compound; case; functional; remark; result
Al-substituted wurtzite Ga₀.₇₅Sc₀.₂₅N (16.7% cation-site substitution); zero stress, single Ga₂₈Sc₁₂Al₈N₄₈ SQS, homogeneous polarization switching via the nonpolar h-BN-like phase; LDA; not checked against measurements; "transition-state energy for polarization switching, relative to the initial polar state 214.3 meV per formula unit; energy of the switched state referenced to the as-built state, dopants staying on the same sites 1.1 meV per formula unit"
isolated neutral Na–Y diatomic system; most stable electronic state found; scalar-relativistic r2SCAN; -; HOMO level at 3 Å separation -2.83 eV